Computed values

Crystal; Symmetry; Method; Result
Al4TeSeS2; P3m1; PBE+D3(BJ); "harmonic average of the effective mass of holes over crystal directions 0.304 mₑ; arithmetic mean of the Voigt and Reuss shear moduli 19.47 GPa; isotropic Young's modulus in the Voigt–Reuss–Hill (VRH) scheme 48.43 GPa; elastic stiffness c11 94.46 GPa; elastic stiffness c12 24.71 GPa"
LiAgCl2; R-3m; PBE; harmonic average of the effective mass of holes over crystal directions 1.083 mₑ